Calculated properties

A V_In center in c-In₂O₃ (net charge -2, electron spin 1/2, host In site with 6 bonds to O averaging 2.19 Å, symmetry close to C1) was studied in r2SCAN on HSE06 geometries (remark: this charge is never the stable one), where its net unpaired spin on all indium atoms combined equals -0.03 electrons and its net unpaired spin on all oxygen atoms combined equals 1.03 electrons.

V_Zn–In_Zn in ZnO (q = 0, S = 1/2, approximately C1 symmetry) was studied in r2SCAN on HSE06 geometries, where its net unpaired spin on all indium atoms combined equals 0.00 electrons, its net unpaired spin on all oxygen atoms combined equals 0.92 electrons and its net unpaired spin on all zinc atoms combined equals 0.08 electrons.

Within HSE06, V_Si–In_Si in Si (0 charge state, S = 1/2, approximate C2h symmetry) (remark: sensitive to the k-mesh) is found to have a net unpaired spin on all indium atoms combined of -0.01 electrons and a net unpaired spin on all silicon atoms combined of 1.01 electrons.

A V_In center in InP (charge -1, spin 1, about C2v symmetry) was studied in DD-PBE0 on HSE06 geometries (remark: a lower, rearranged state exists; the ground state is unsure), where its net unpaired spin on all indium atoms combined equals 0.10 electrons and its net unpaired spin on all phosphorus atoms combined equals 1.90 electrons.